rhombohedral LaMg2Pd2Sn2 (R-3m) by r2SCAN → interband ε2 (0.5 eV) 50, interband ε2 (0.75 eV) 43, interband ε2 (1 eV) 22, interband ε2 (1.25 eV) 13, interband ε2 (1.5 eV) 9.0, interband ε2 (2 eV) 9.8
monoclinic NbNiSe3 (P21/m) by r2SCAN+rVV10 → interband ε2 (3 eV) 9.0, interband ε2 (5 eV) 6.1
cubic LaMgCuIn (F-43m) by r2SCAN → interband ε2 (0.5 eV) 7.0, interband ε2 (0.75 eV) 15, interband ε2 (1 eV) 25, interband ε2 (1.25 eV) 26, interband ε2 (1.5 eV) 29, interband ε2 (2 eV) 20
orthorhombic Sr2RhIrSn4 (Amm2) by r2SCAN → interband ε2 (0.5 eV) 37, interband ε2 (0.75 eV) 24, interband ε2 (1 eV) 25, interband ε2 (1.25 eV) 19, interband ε2 (1.5 eV) 14, interband ε2 (2 eV) 11
cubic FeBe5 (F-43m) by r2SCAN → interband ε2 (0.5 eV) 67, interband ε2 (0.75 eV) 54, interband ε2 (1 eV) 41, interband ε2 (1.25 eV) 28, interband ε2 (1.5 eV) 23, interband ε2 (2 eV) 16
orthorhombic Ba2CaPt2 (Immm) by r2SCAN → interband ε2 (0.5 eV) 26, interband ε2 (0.75 eV) 20, interband ε2 (1 eV) 18, interband ε2 (1.25 eV) 16, interband ε2 (1.5 eV) 13, interband ε2 (2 eV) 10
tetragonal Ba4CuZn (P4/mmm) by r2SCAN+rVV10 → interband ε2 (0.5 eV) 27, interband ε2 (0.75 eV) 27, interband ε2 (1 eV) 27, interband ε2 (1.25 eV) 24, interband ε2 (1.5 eV) 16, interband ε2 (2 eV) 8.4
tetragonal FeCo2Ir (P4/mmm) by r2SCAN → interband ε2 (0.5 eV) 59, interband ε2 (0.75 eV) 39, interband ε2 (1 eV) 28, interband ε2 (1.25 eV) 22, interband ε2 (1.5 eV) 23, interband ε2 (2 eV) 21
tetragonal ordered Hf0.5Zr4.5Al (P4/mmm) by r2SCAN → interband ε2 (3 eV) 16, interband ε2 (5 eV) 7.4
ScMgPd14 (P4/mmm) by r2SCAN → interband ε2 (3 eV) 13, interband ε2 (5 eV) 5.6
rhombohedral Y4Se2S (R-3m) by r2SCAN+rVV10 → interband ε2 (0.5 eV) 73, interband ε2 (0.75 eV) 32, interband ε2 (1 eV) 23, interband ε2 (1.25 eV) 17, interband ε2 (1.5 eV) 10, interband ε2 (2 eV) 7.0
tetragonal TmPt2Si2 (I4/mmm) by r2SCAN → interband ε2 (0.5 eV) 38, interband ε2 (0.75 eV) 39, interband ε2 (1 eV) 28, interband ε2 (1.25 eV) 23, interband ε2 (1.5 eV) 19, interband ε2 (2 eV) 12
hexagonal BaIr (P63/mmc) by r2SCAN → interband ε2 (0.5 eV) 7.2, interband ε2 (0.75 eV) 5.6, interband ε2 (1 eV) 4.4, interband ε2 (1.25 eV) 6.6, interband ε2 (1.5 eV) 19, interband ε2 (2 eV) 8.4
ThCr2Si2-type SrPd2Sb2 by r2SCAN → interband ε2 (3 eV) 9.8, interband ε2 (5 eV) 6.8
YHf3Pd12 (P4/mmm) by r2SCAN → interband ε2 (3 eV) 24, interband ε2 (5 eV) 9.0
hexagonal Sc6ZnAs2 (P-62m) by r2SCAN → interband ε2 (3 eV) 9.3, interband ε2 (5 eV) 8.1